Calculations on silver(III) oxide (Ag$_{2}$O$_{3}$) [Fdd2] (biaxial ε$_{∥}$ = +2%, (100) plane) with MACE-MPA-0 (machine-learned potential) yield an energy relative to the unstrained structure of 3.308 meV/atom and a mean biaxial stress (tension positive) of 1.915 GPa.
With PET-OMat-S+D3(BJ) (machine-learned potential), we obtain for Ag$_{2}$SiSeTe$_{2}$ [Cmc2$_{1}$] (biaxial ε$_{∥}$ = -1.6%, (100) plane) an energy relative to the unstrained structure of 1.740 meV/atom and a mean biaxial stress (tension positive) of -0.574 GPa.